First-principles data

When antipolar o-HfO<sub>2</sub> (Pbca) with 6.25% Ag cation substitution compensated by 4.69% vacancies on the O sublattice (zero pressure, one Hf<sub>30</sub>Ag<sub>2</sub>O<sub>61</sub> SQS) is calculated with r2SCAN+rVV10 (remark: not checked against measurements), the shortest edge length of the pseudo-cubic unit cell is 4.981 Å, the second-longest pseudocubic lattice parameter is 5.094 Å and the maximum pseudocubic lattice parameter is 5.218 Å.